Task: estimate the HSEsol result for an interstitial H atom next to a missing Hf atom (H_i–v_Hf) in monoclinic hafnia (P21/c, monoclinic) (energetically preferred configuration in each charge state) (remark: not checked against measurements).
Answer: relaxation volume (charge state -3, electron reservoir at the VBM) 10.0 Å³, trace of the relaxation volume tensor for q = -3, EF at the CBM 4.5 Å³, biaxial strain coefficient of the formation energy ((001) plane, tensile strain positive) in charge state -3, Fermi energy at the valence-band maximum -134 meV/% and ∂E_form/∂ε for [100] uniaxial loading with free lateral relaxation, tensile strain positive, charge -3, Fermi energy at the VBM -179 meV/%